crystal, space group, method, result
Sc2ZrAg, Imm2, DFT (r2SCAN), mean Bader charge (Sc) 1.19 e; mean Bader charge (Zr) -0.49 e; mean Bader charge (Ag) -1.89 e
RbScVBr6, P-31c, r2SCAN+U+rVV10, mean Bader charge (Rb) 0.87 e; mean Bader charge (Sc) 1.93 e; mean Bader charge (V) 1.36 e; mean Bader charge (Br) -0.69 e
Co4Ir, I4/m, DFT (r2SCAN), mean Bader charge (Co) 0.21 e; mean Bader charge (Ir) -0.85 e
ordered IrSn0.75Si0.25, Pm, DFT (r2SCAN), mean Bader charge (Ir) -0.95 e; mean Bader charge (Sn) 0.90 e; mean Bader charge (Si) 1.09 e
La3Rh8Sn, R3m, DFT (r2SCAN), mean Bader charge (La) 1.40 e; mean Bader charge (Rh) -0.57 e; mean Bader charge (Sn) 0.39 e
Na3OI, Pm-3m, DFT (r2SCAN), mean Bader charge (Na) 0.84 e; mean Bader charge (O) -1.62 e; mean Bader charge (I) -0.91 e
RbAmGeS4, P21, r2SCAN+rVV10, mean Bader charge (Rb) 0.84 e; mean Bader charge (Am) 1.82 e; mean Bader charge (Ge) 1.40 e; mean Bader charge (S) -1.01 e
Sc3Cu8, C2/m, DFT (r2SCAN), mean Bader charge (Sc) 1.53 e; mean Bader charge (Cu) -0.57 e
MgPd8P2, C2/m, DFT (r2SCAN), mean Bader charge (Mg) 1.60 e; mean Bader charge (Pd) -0.22 e; mean Bader charge (P) 0.10 e
Ca3Zn6Sn5, Pmmn, DFT (r2SCAN), mean Bader charge (Ca) 1.38 e; mean Bader charge (Zn) -0.15 e; mean Bader charge (Sn) -0.65 e
Zr3CTe, Cmcm, DFT (r2SCAN), mean Bader charge (Zr) 1.28 e; mean Bader charge (C) -2.25 e; mean Bader charge (Te) -1.60 e
VPd6Sn, P4/mmm, DFT (r2SCAN), mean Bader charge (V) 1.29 e; mean Bader charge (Pd) -0.36 e; mean Bader charge (Sn) 0.86 e
K3Nb8O21, P63/mcm, DFT (r2SCAN), mean Bader charge (K) 0.89 e; mean Bader charge (Nb) 2.85 e; mean Bader charge (O) -1.21 e
Cs4CuSb2Cl12, C2/m, r2SCAN+U+rVV10, mean Bader charge (Cs) 0.88 e; mean Bader charge (Cu) 0.92 e; mean Bader charge (Sb) 1.71 e; mean Bader charge (Cl) -0.65 e
CaNiCoO(PO4)2, Pm, r2SCAN+U, mean Bader charge (Ca) 1.68 e; mean Bader charge (Ni) 1.46 e; mean Bader charge (Co) 1.83 e; mean Bader charge (P) 3.88 e; mean Bader charge (O) -1.41 e
Ca3TeSe2, P-3m1, r2SCAN+rVV10, mean Bader charge (Ca) 1.49 e; mean Bader charge (Te) -1.45 e; mean Bader charge (Se) -1.51 e